Calculated properties

HfGe2 (P6222); r2SCAN+SOC; D(E) averaged from about 0.2 eV below to about 0.2 eV above E_F 0.343 states/eV per atom
zirconium dialuminide (P6/mmm); CHGNet 0.3.0 (machine-learned potential) (remark: without LO-TO splitting); maximum zone-center phonon frequency (no LO-TO splitting) 289 1/cm
Na2HgBr4 (Cmmm); SCAN; formation enthalpy -1.33 eV/atom
ZnN6 (C2); MGGAC (remark: doubtful); effective mass of electrons 1.43 m0
BeCdSSe (Pmm2); r2SCAN meta-GGA; formation enthalpy -0.83 eV/atom
IrPtAl2 (P4/mmm); optB88-vdW; formation enthalpy -0.94 eV/atom
TiTaCu2 (P2/m); HSE06 hybrid DFT; D(E) averaged from about 0.2 eV below to about 0.2 eV above E_F 0.587 states/eV per atom; mean Fermi velocity ⟨v_F⟩ 4.783 10⁵ m/s
CdZn3SeTe3 (Pmm2); PBEsol+SOC; effective mass of electrons 0.06 m0
Bi2Ge2O7 (C2/m); DFT (PBEsol) (remark: without LO-TO splitting); maximum zone-center phonon frequency (no LO-TO splitting) 888 1/cm
Cu2MgSiO4 (C2/m); r2SCAN meta-GGA; formation enthalpy -1.99 eV/atom
YLuH4S4Cl2 (Pm); DFT-LDA (remark: doubtful); directionally averaged hole effective mass (harmonic mean) 0.823 m0
B3N2As (I-4m2), [001] axis strained by -3.6%, remaining dimensions unchanged; r2SCAN meta-GGA; ⟨d_NN⟩ 1.687 angstrom; minimum distance from N to its nearest neighbors 1.638 angstrom; longest N–neighbour distance in the first coordination sphere 1.642 angstrom